{"compound": "BH3 on clean Si(100)-p(2×2) with buckled dimers", "system": "coverage 0.85 × 10¹⁴ cm⁻², molecular state", "method": "ωB97M-V//r²SCAN+rVV10", "remark": "the same calculation in r2SCAN+rVV10 missed its lab check; partly dissociated, with a bond stretched by over 18%; counts from the monomer, though the vapour can be largely dimers", "adsorption energy (negative if bound) [eV]": -2.07}